DFT results

According to PBE+D3(BJ), a sheet of MoReSe4 (Cm) (2 layers) has a work function of 4.18 eV.